First-principles data

- O-deficient site (V_O) with added S close to the a-HfO₂/a-In₂O₃ interface, distance from interface 1 into the amorphous HfO₂: 0.0 Å: HISS (remark: one site in one model; a metastable level in HSE06; the glass itself may hold the carrier; the defect moves or rebonds away from this site; includes a wider rearrangement of the stack; an unsure charge correction; its depth differs with its charge; the same calculation in HSE06 missed its lab check) transition level above valence band of amorphous In2O3 (+5/+4) 0.91 eV